Simulation summary

- product complex of the gas-phase protolysis Cu(P(CH3)3)Cp + N2H4 → Cu(P(CH3)3)(NH2NH) + CpH, in the singlet electronic state: ωB97X-D3(BJ) Cu-C distance (bond that the reaction breaks) 2.05 Å, Cu-C Mayer bond order (bond that the reaction breaks) 1.04, H-N distance (bond that the reaction breaks) 2.77 Å, H-N Mayer bond order (bond that the reaction breaks) 0.02, Cu-N distance (bond that the reaction forms) 1.88 Å, Cu-N Mayer bond order (bond that the reaction forms) 0.75